DFT results

Task: estimate the PBE+U result for Li4VCr3O8 (C2).
Answer: net magnetic moment μ 0.1 μB per atom

Task: estimate the DFT-PBE result for FeRhAl2 (Fm-3m) (in the LiRhAl2 lattice) (remark: doubtful).
Answer: net magnetic moment μ 0.1 μB per atom

Task: estimate the DFT-HSE06 result for MoSn2Se6 (C2/m).
Answer: net magnetic moment μ 0.2 μB per atom

Task: estimate the DFT-PBEsol result for Ti2NbVO8 (Cm) (biaxially strained by +2% in the (001) plane).
Answer: net magnetic moment μ 0.2 μB per atom